Simulation summary

Task: estimate the r2SCAN result for a nitrogen–gallium defect pair (Nᵢ–Ga(Al)) in 2H-aluminum nitride (charge -3) (remark: such values missed their lab check).
Answer: ΔEB(N 1s) w.r.t. perfect bulk (initial-state approx., 1 atom, 1.4 Å from defect center) -3.64 eV, initial-state N 1s core-level shift (CLS) in binding energy vs. pristine bulk, mean over 2 atoms 1.7 Å from the defect centre -1.96 eV, ΔEB(N 1s) w.r.t. perfect bulk (initial-state approx., 1 atom, 2.7 Å from defect center) -1.61 eV, ΔEB(N 1s) w.r.t. perfect bulk (initial-state approx., 1 atom, 2.9 Å from defect center) -3.64 eV, initial-state N 1s core-level binding-energy shift relative to the perfect crystal (single atom 3.0 Å from the defect center, lower value of the 2 inequivalent sites at that distance) -1.12 eV and initial-state N 1s core-level shift (CLS, binding-energy scale) from pristine bulk for one atom in the shell 3.0 Å from the defect center, higher in value of the shell's 2 site classes -1.03 eV

Task: estimate the r2SCAN result for As on N's site next to Zn on Ga's site in wurtzite GaN in P63mc (charge +1) (remark: such values missed their lab check; the ground state's spin is unsure).
Answer: initial-state N 1s core-level binding-energy shift relative to the perfect crystal (single atom 2.4 Å from the defect center, lower value of the 2 inequivalent sites at that distance) 0.42 eV, average initial-state N 1s core-level shift (CLS, binding-energy scale) from pristine bulk for 2 atoms in the shell 2.4 Å from the defect center, higher in value of the shell's 2 environments 0.50 eV, ΔEB(N 1s) w.r.t. perfect bulk (initial-state approx., 1 atom, 3.2 Å from defect center) 0.30 eV and initial-state N 1s core-level shift (CLS) in binding energy vs. pristine bulk, mean over 2 atoms 4.3 Å from the defect centre 0.65 eV